Within PBEsol, MgRhCu2 (P4/mmm) is found to have a C13 of 123.7 GPa, a C33 of 192.7 GPa, a C44 of 96.44 GPa, a Drude ħω_p (rms average over x, y and z) of 5.496 eV, an intraband plasma frequency ωp (E ∥ ab) of 5.607 eV and an ωp ∥ c of 5.268 eV.